| compound | space group | functional | remark | formation energy [eV per atom] |
|---|---|---|---|---|
| Ti2HfZn3 | P4/mmm | DFT-PBEsol | - | -0.21 |
| YScCO | P63mc, hexagonal | WC | - | -1.88 |
| KHf2N3 | P-3m1 | DFT (LDA) | doubtful: it includes the strain energy of another functional's geometry | -1.99 |
| Hf3RuIn2 | P4/mmm | hybrid DFT (HSE06) | doubtful: it includes the strain energy of another functional's geometry | -0.41 |
| Ta6NiPt | Pm-3 | LAK | doubtful: it includes the strain energy of another functional's geometry | -0.25 |
| RuAl5 | I4/mcm | r2SCAN+rVV10 | - | -0.33 |
| ScPS2Se2 | C2, monoclinic | WC | - | -0.76 |
| Ba4Ge3O10 | I4/mmm, tetragonal | LAK | doubtful: it includes the strain energy of another functional's geometry | -2.43 |
| LiBC | P-6m2 | RPA@r2SCAN | doubtful: it includes the strain energy of another functional's geometry | -0.44 |
| Ta6WPt | I4/mmm, tetragonal | hybrid DFT (HSE06) | - | -0.26 |
| FePtF6 | R-3, rhombohedral | DFT (r2SCAN) | - | -1.94 |
| SrLaCu2As2 | P-3m1, trigonal | hybrid DFT (HSE06) | doubtful: it includes the strain energy of another functional's geometry | -1.01 |
| WMoIrPt | Pmmm, orthorhombic | DFT-PBEsol | - | -0.29 |
| BeMgSn2As4 | I-42m, tetragonal | PET-OMat-S+D3(BJ) (machine-learned potential) | - | -0.19 |
| yavapaiite-type BaGeP2O8 | - | DFT-PBEsol | - | -2.47 |
| HfZr2Ru3 | P4/mmm | AM05 | - | -0.68 |